First-principles data

| compound | method | density [g/cm³] | energy above competing phases [meV/atom] | cohesive energy [eV/atom] | experiment |
|---|---|---|---|---|---|
| wurtzite ZnS | r²SCAN+rVV10 | 4.18 | -568 | 3.35 | density 4.09 g/cm³ (wurtzite 2H, X-ray density); ZnS (phase not stated): cohesive energy 3.18 eV per atom (printed per chemical bond, four bonds per atom pair) |